Simulation summary

When MoO2Cl2 adsorbed on a full inhibitor layer of p-toluidine (bound by toluidine → C7H8N* + ½ H2; 5.6 per nm²) on bare TiN(100) (1.78 nm² cell, gas at 10 Pa) is calculated with transition-state theory on r2SCAN+rVV10 (remark: not checked against measurements; with estimated vibrations), the log10 of the fractional coverage of physisorbed or chemisorbed intact molecules in equilibrium with the gas at 400 °C, not counting reactions is -9.4.
When a full inhibitor layer of benzenethiol (bound by PhSH → C6H5S* + ½ H2) on W(110) (clean surface) (1.48 nm² surface unit cell, packing density 2.0 molecules/nm²) is calculated with r2SCAN+rVV10, the mean interatomic distance of the S-W bonds to the surface is 2.51 Å, the mean interatomic distance of the C-W bonds to the surface is 2.45 Å, the mean net Bader charge of the largest adsorbed fragment per molecule is -1.78 e and the inhibitor-induced change in the dipole moment of the cell, relative to the uninhibited surface, positive if its positive end points away from the surface is 1.18 e Å.
When the reaction O-[C3H9Si]* + MoO2Cl2 → O-MoOCl2(O[C3H9Si])* at a full inhibitor layer of (dimethylamino)trimethylsilane (bound by SiMe3(NMe2) + H* → SiC3H9* + C2H7N; 3.1 per nm²), less one molecule per cell, on hydroxylated m-HfO2(-111) (2.3 terminal OH/nm², 2.3 bridging OH/nm²) (1.31 nm² supercell) is calculated with rev-vdW-DF2//r2SCAN+rVV10 (remark: not checked against measurements; a higher saddle may lie on the way; the reference layer relaxed to a lower form), the apparent activation energy relative to the separated reactants is -0.88 eV and the barrier height measured from the adsorbed state is 0.69 eV.
When triethylaluminium adsorbed on a full inhibitor layer of aniline (bound by aniline → C6H6N* + ½ H2; 5.4 per nm²) on Cu(111) (clean surface) (1.48 nm² supercell) is calculated with r2SCAN+rVV10 (remark: not checked against measurements), the energy of molecular adsorption, with negative values meaning bound is -0.54 eV.
When MoO2Cl2 adsorbed on a full inhibitor layer of butanethiol (bound by BuSH + OH* → C4H9S* + H2O; 5.8 per nm²), less one molecule per cell, on hexagonal-phase La2O3(0001) hydroxylated to 10.0 OH groups/nm² (1.20 nm² supercell) is calculated with HSE06-D3(BJ)//r2SCAN+rVV10 (remark: not checked against measurements; the slab has a lower form; the surface has many forms, and lower ones may exist), the energy of molecular adsorption, with negative values meaning bound is -0.65 eV.
We ran transition-state theory on HSE06-D3(BJ)//r2SCAN+rVV10 on trihydrido(trimethylamine)aluminium adsorbed on amorphous SiO2 with 4.1 OH/nm² (1.45 nm² supercell) (remark: not checked against measurements; one patch of a glass that a learned potential made; the slab has a lower form) and found that its Arrhenius activation energy of molecular desorption at 250 °C is 1.16 eV, its log10 k_des (k_des in s⁻¹) for desorption of the intact molecule at 150 °C is 3.0, its log10 k_des (k_des in s⁻¹) for desorption of the intact molecule at 250 °C is 5.7, its log10 k_des (k_des in s⁻¹) for desorption of the intact molecule at 350 °C is 7.4 and its log10 k_des (k_des in s⁻¹) for desorption of the intact molecule at 450 °C is 8.7.
We ran transition-state theory on optB88-vdW//r2SCAN+rVV10 on the reaction Ru(tmm)(CO)3 → Ru(tmm)(CO)2* + CO* (Ru(tmm)(CO)3 = tricarbonyl(trimethylenemethane)ruthenium) at a full inhibitor layer of benzenethiol (bound by PhSH → C6H5S* + ½ H2; 1.9 per nm²) on Ru(0001) (clean surface) (lateral cell area 1.57 nm², under 10 Pa of gas) (remark: not checked against measurements; from a constrained structure, not a true saddle; the inhibitors move aside, over an unknown barrier; the top may be a constrained point on the way into the layer; with estimated vibrations) and found that its Arrhenius activation energy Ea with the adsorbed state as initial state, T = 250 °C is 0.70 eV, its log10 of the forward rate constant from the adsorbed state (s⁻¹) at 250 °C is 6.1, its log10 of the back-reaction rate constant in s⁻¹ at 250 °C is 8.0 and its lg(rf / s⁻¹) per site, reverse reaction excluded, T = 250 °C is -1.7.
We ran transition-state theory on optB88-vdW//r2SCAN+rVV10 on the reaction Mo(NMe2)3* + H2 → MoH(NMe2)2* + HNMe2 on Cu2O(100) with 5.6 bridging OH per nm² (a model of copper's native oxide), carrying the product of O-H* + Mo(NMe2)4 → O-Mo(NMe2)3* + HNMe2 (lateral cell area 1.43 nm², under 10 Pa of gas) (remark: not checked against measurements; its electronic state is in doubt) and found that its Arrhenius activation energy Ea with the adsorbed state as initial state, T = 250 °C is 1.05 eV, its log10 of the forward rate constant from the adsorbed state (s⁻¹) at 250 °C is 0.0, its log10 of the back-reaction rate constant in s⁻¹ at 250 °C is 5.3 and its log10 of the fraction of impinging molecules that react at 250 °C is -13.7.
When MoO2Cl2 adsorbed on a full inhibitor layer of pinacolborane (bound by HBpin + H* → BC6H12O2* + H2; 2.7 per nm²), less one molecule per cell, on amorphous Al2O3 with 7.2 OH per nm² (1.11 nm² cell, gas at 10 Pa) is calculated with transition-state theory on rev-vdW-DF2//r2SCAN+rVV10 (remark: not checked against measurements; one patch of a glass that a learned potential made; the slab has a lower form; with estimated vibrations), the log10 of the fractional coverage of physisorbed or chemisorbed intact molecules in equilibrium with the gas at 400 °C, not counting reactions is -5.7.
We ran r2SCAN+rVV10 on the reaction MoO(OH)(acac)2* + H2 → MoHO(acac)2* + H2O on AlN(0001), with NH2 on three in four of the top Al atoms and NH3 on the rest, carrying the product of N-H* + MoO2(acac)2 → N-MoO(OH)(acac)2* (1.00 nm² supercell) (remark: the polar slab has an unscreened field; the precursor's own reaction is doubtful; the reference surface relaxed to a lower form) and found that its interatomic distance across the newly formed Mo–H bond in the relaxed product is 1.72 Å.
We ran transition-state theory on r2SCAN+rVV10 (no better than guessing on published processes) on the initial uptake of bis(cyclopentadienyl)nickel with no inhibitor on TiN(100) (bare) vs. a-Si3N4 (NH2: 4.3 nm⁻², NH: 4.3 nm⁻²) (partial pressure of the precursor: 10 Pa) (remark: this method missed its lab check on sticking probabilities; first steps on ideal surfaces, not a film's selectivity; one patch of a glass that a learned potential made; the slab has a lower form; this approach missed its lab check on selectivity; uptake on Si3N4 may be too low; uptake on TiN(100) may be too high) and found that its log10(rate on TiN(100) / rate on Si3N4) at 150 °C is 15.1, its log10(rate on TiN(100) / rate on Si3N4) at 250 °C is 13.4 and its log10(rate on TiN(100) / rate on Si3N4) at 350 °C is 12.3.
When the reaction MoO2Cl2 → MoOCl2* + O* at a full inhibitor layer of butanethiol (bound by BuSH → C4H9S* + ½ H2; 7.0 per nm²) on Rh(111) (clean surface) (lateral cell area 0.99 nm², under 10 Pa of gas) is calculated with transition-state theory on rev-vdW-DF2//r2SCAN+rVV10 (remark: not checked against measurements; an inhibitor lifts off the surface, over an unknown barrier; from a constrained structure, not a true saddle; includes a rearrangement of the surface; its electronic state is in doubt; r2SCAN+rVV10's magnetism here may be an artefact; the inhibitors move aside, over an unknown barrier; with estimated vibrations), the log10 of the forward rate constant from the adsorbed state (s⁻¹) at 400 °C is -28.2.
When Mo(CO)6 adsorbed on a full inhibitor layer of acetic acid (bound by AcOH → C2H3O* + O* + ½ H2; 3.9 per nm²), less one molecule per cell, on Mo(110) (clean surface) (1.54 nm² supercell) is calculated with r2SCAN+rVV10 (remark: not checked against measurements), the energy of molecular adsorption, with negative values meaning bound is -0.80 eV.
We ran rev-vdW-DF2//r2SCAN+rVV10 on the reaction N-H* + Ru(dmbd)(CO)3 → N-Ru(CO)3(dmbd·H)* (Ru(dmbd)(CO)3 = tricarbonyl(2,3-dimethylbutadiene)ruthenium) on Si(100)-(2×1), with one NH2 and one H on each dimer, and every NH2 on the same side of the row (1.18 nm² cell) (remark: r2SCAN+rVV10 missed its lab check on barriers; a lower path may exist) and found that its barrier height measured from the adsorbed state is 1.67 eV and its apparent activation energy relative to the separated reactants is 1.11 eV.
We ran HSE06-D3(BJ)//r2SCAN+rVV10 on the reaction Ru(C6H6)(chd·H)* + H2 → Ru(chd·H)(H2)* + C6H6 on amorphous MoO3 with 4.1 OH per nm² (a model of molybdenum's native oxide), carrying the product of O-H* + Ru(C6H6)(chd) → O-Ru(C6H6)(chd·H)* (1.46 nm² supercell) (remark: not checked against measurements; one patch of a glass that a learned potential made; the precursor's own reaction is doubtful) and found that its reaction energy between isolated reactants and isolated products is 1.30 eV.
We ran r2SCAN+rVV10 on MoF6 adsorbed on β-Si3N4(0001) (surface groups per nm²: 6.0 Si-H, 6.0 NH) (1.50 nm² supercell) (remark: includes a rearrangement of the surface; the adsorbed molecule has a nearly broken bond) and found that its Δμ per cell on adsorption (positive for positive end outward) is -1.57 e Å, its vibrational zero-point term in the adsorption energy is 0.09 eV and its harmonic adsorption entropy at 250 °C and 1 bar is -145 J/(mol K).